Simulation summary

Within PBE against the same mixture, LaCO (C2/m) (compare: mixture) is found to have a formation energy from competing phases (GGA-PBE) of 52 meV atom⁻¹. Y3Cu4Si4 (Immm) (compare: mixture) was studied in PBE against the same mixture, where its formation energy from competing phases (GGA-PBE) equals 0.0 meV atom⁻¹. LiZn₂GaO₄ (lithium zinc gallium oxide) (Pc) (compare: mixture) was studied in PBE against the same mixture, where its formation energy from competing phases (GGA-PBE) equals 2 meV atom⁻¹.